Calculated properties

Crystal	Symmetry	experiment	Method	Calculated Eg [eV]
Ba₈Bi₂O₁₁	P2₁/c	-	r2SCAN	0.71
Bi₁₂In₁₉IrO₄₈	R3̄	-	HSEsol	2.56
VSiO3	R-3	-	r2SCAN+U	3.59
CsNa₂Sb	Fm3̄m	-	HSE06+D3	1.24
CoGe₂Li	Fm3̄m	-	r2SCAN	0.00
C₄Hf₂TaW	P6₃/mmc	-	PBEsol	0.00
MgO₃Sn	Pnma	MgO3Sn (phase not stated): optical gap = 3.38 eV (film, direct allowed, spray-deposited from 1:1 Mg:Sn solution, annealed at 500 C, Tauc plot)	HSE06	4.07
tetragonal BaO₄W	-	-	DD-RSH-CAM with spin-orbit coupling	8.20